Computed values

Calculations on a Zn atom (bonded to 4 O and 1 H; to 4 O without the defect; 1.65 Å from the defect) at an O vacancy holding two H (charge 0; as two H on metals; the missing O was bonded to 1 Ga and 2 Zn; nearest metals Zn at 1.5 Å, Zn at 2.7 Å, Zn at 2.8 Å, Zn at 3.5 Å and Ga at 3.5 Å) in non-crystalline InGaZnO4 with LAK on r2SCAN geometries (remark: such values missed their lab check; a learned potential made the glass; the structure isn't a minimum in HSE06; includes a lasting rearrangement of the glass; the sign means little, as η is near 1) yield a zinc-67 quadrupolar coupling C_Q of -16.3 MHz.